| Crystal | Space group | Method | Mass per unit volume [g/cc] | Average nearest-neighbor distance [Å] | Unit-cell edge length a [Å] | Unit-cell parameter c [Å] | Sn–neighbour distance averaged over the 4 closest atoms [Å] |
|---|---|---|---|---|---|---|---|
| O4 Sn1 Ti1 | P312 | r2SCAN meta-GGA | 2.596 | 1.835 | 5.848 | 9.959 | 1.930 |